When rhombohedral InSbSi2Te6 [R3] is calculated with r2SCAN+rVV10, averaged at 300 K, the mean hole mass is 0.77 mₑ.
We ran a calculation of effective masses (r2SCAN on HSE06's structure, without spin-orbit coupling) on Na4BiGaO6 [C2] and found that its mean hole mass is 10.67 mₑ, its density-of-states mass of the electrons is 0.41 mₑ, its electron mass in the lightest direction is 0.38 mₑ, its electron mass in the heaviest direction is 0.52 mₑ, its electrons' distance to the next band at their edge is 4.03 eV and its density-of-states mass of the holes is 25.04 mₑ.
When orthorhombic AlGeO5Y [Pbam] is calculated with r2SCAN, averaged at 300 K, the mean hole mass is 6.12 mₑ.
When trigonal Ge2O6Sn [P-31m] is calculated with a calculation of effective masses (r2SCAN on HSE06's structure, without spin-orbit coupling), the mean hole mass is 3.81 mₑ, the density-of-states mass of the electrons is 0.23 mₑ, the electron mass in the lightest direction is 0.24 mₑ, the electron mass in the heaviest direction is 0.24 mₑ, the electrons' distance to the next band at their edge is 5.00 eV and the density-of-states mass of the holes is 17.36 mₑ.
When orthorhombic lithium metagermanate [Cmc2_1] is calculated with r2SCAN, averaged at 300 K, the mean hole mass is 3.84 mₑ.
We ran r2SCAN+rVV10, averaged at 300 K on tetragonal BaFMnSb [P4/nmm] and found that its mean hole mass is 0.63 mₑ.
We ran r2SCAN+rVV10, averaged at 300 K on rhombohedral Ge3MgTe4 [R3m] and found that its mean hole mass is 0.14 mₑ.
We ran r2SCAN+rVV10, averaged at 300 K on wurtzite magnesium sulfide and found that its mean hole mass is 1.27 mₑ.
We ran r2SCAN, averaged at 300 K on orthorhombic lithium magnesium cadmium antimonide (Li3MgCd2Sb3) [Imm2] and found that its mean hole mass is 0.36 mₑ.
We ran r2SCAN+rVV10, averaged at 300 K on rhombohedral indium aluminum phosphide (InAl3P4) [R3m] and found that its mean hole mass is 0.74 mₑ.
When wurtzite gallium antimonide is calculated with r2SCAN+rVV10, averaged at 300 K, the mean hole mass is 0.40 mₑ. Measurements on GaSb (F-43m) find a hole mass of 0.06 m_e (smallest effective mass).
When half-Heusler BiNiSc is calculated with r2SCAN+rVV10, averaged at 300 K, the mean hole mass is 0.38 mₑ.
When orthorhombic strontium orthoplumbate [Pbam] is calculated with a calculation of effective masses (r2SCAN on HSE06's structure, without spin-orbit coupling), the mean hole mass is 3.74 mₑ, the density-of-states mass of the electrons is 0.40 mₑ, the electron mass in the lightest direction is 0.34 mₑ, the electron mass in the heaviest direction is 0.47 mₑ, the electrons' distance to the next band at their edge is 1.23 eV and the density-of-states mass of the holes is 5.03 mₑ.
When orthorhombic AsBrIn2Se [Cmc2_1] is calculated with a calculation of effective masses (r2SCAN on HSE06's structure, without spin-orbit coupling), the mean hole mass is 0.88 mₑ, the density-of-states mass of the electrons is 0.23 mₑ, the electron mass in the lightest direction is 0.18 mₑ, the electron mass in the heaviest direction is 0.41 mₑ, the electrons' distance to the next band at their edge is 0.72 eV and the density-of-states mass of the holes is 1.83 mₑ.
We ran r2SCAN+rVV10, averaged at 300 K on monoclinic rubidium chromium tin selenide (RbCrSnSe4) [Pm] and found that its mean hole mass is 1.01 mₑ.
When spinel magnesium scandium selenide [Fd-3m] is calculated with r2SCAN+rVV10, averaged at 300 K, the mean hole mass is 0.83 mₑ.
When rhombohedral indium chromium oxide (In3CrO6) [R3] is calculated with r2SCAN+U, averaged at 300 K, the mean hole mass is 9.04 mₑ.
When orthorhombic silver mercury gallium selenide (AgHgGaSe3) [C222_1] is calculated with r2SCAN+rVV10, averaged at 300 K, the mean hole mass is 1.35 mₑ.
When cubic cadmium orthosilicate [Fd-3m] is calculated with a calculation of effective masses (r2SCAN on HSE06's structure, without spin-orbit coupling), the mean hole mass is 1.66 mₑ, the density-of-states mass of the electrons is 0.30 mₑ, the electron mass in the lightest direction is 0.30 mₑ, the electron mass in the heaviest direction is 0.30 mₑ, the electrons' distance to the next band at their edge is 2.04 eV and the density-of-states mass of the holes is 3.29 mₑ.
We ran a calculation of effective masses (r2SCAN on HSE06's structure, without spin-orbit coupling) on β-tellurium trioxide and found that its mean hole mass is 3.61 mₑ, its density-of-states mass of the electrons is 0.58 mₑ, its electron mass in the lightest direction is 0.46 mₑ, its electron mass in the heaviest direction is 0.68 mₑ, its electrons' distance to the next band at their edge is 5.00 eV and its density-of-states mass of the holes is 9.33 mₑ.
We ran r2SCAN, averaged at 300 K on tetragonal cesium zinc phosphide (CsZn4P3) [P4/mmm] and found that its mean hole mass is 0.65 mₑ.
When rhombohedral barium lead selenide (BaPbSe2) [R-3m] is calculated with r2SCAN+rVV10, averaged at 300 K, the mean hole mass is 0.58 mₑ.
We ran r2SCAN, averaged at 300 K on monoclinic thallium lead niobium oxide (TlPb2Nb3O10) [C2/m] and found that its mean hole mass is 20.59 mₑ.
When monoclinic GeI4Sn [P2_1] is calculated with a calculation of effective masses (r2SCAN on HSE06+D3's structure, without spin-orbit coupling), the mean hole mass is 0.41 mₑ, the density-of-states mass of the electrons is 2.51 mₑ, the electron mass in the lightest direction is 0.11 mₑ, the electron mass in the heaviest direction is 18.36 mₑ, the electrons' distance to the next band at their edge is 0.00 eV and the density-of-states mass of the holes is 1.64 mₑ.
We ran a calculation of effective masses (r2SCAN on HSE06's structure, without spin-orbit coupling) on orthorhombic AlCd2SbSe2 [Imm2] and found that its mean hole mass is 0.36 mₑ, its density-of-states mass of the electrons is 0.11 mₑ, its electron mass in the lightest direction is 0.11 mₑ, its electron mass in the heaviest direction is 0.12 mₑ, its electrons' distance to the next band at their edge is 1.92 eV and its density-of-states mass of the holes is 0.97 mₑ.
We ran r2SCAN+rVV10, averaged at 300 K on LiHoS2 [R-3m] and found that its mean hole mass is 0.92 mₑ.
When LuGaGeO5 [Pbam] is calculated with r2SCAN, averaged at 300 K, the mean hole mass is 3.84 mₑ.
We ran r2SCAN, averaged at 300 K on Ge2SiTe3 [P3m1] and found that its mean hole mass is 0.17 mₑ.
When Te3Cl2 [P21/c] is calculated with r2SCAN+rVV10, averaged at 300 K, the mean hole mass is 1.31 mₑ.
We ran r2SCAN, averaged at 300 K on tetragonal thallium indium disulfide [I-42d] and found that its mean hole mass is 0.90 mₑ.
We ran r2SCAN+rVV10, averaged at 300 K on trigonal In2S3SeTl2 [P-3m1] and found that its mean hole mass is 0.40 mₑ.
We ran r2SCAN, averaged at 300 K on δ-Y2S3 [P21/m] and found that its mean hole mass is 1.31 mₑ.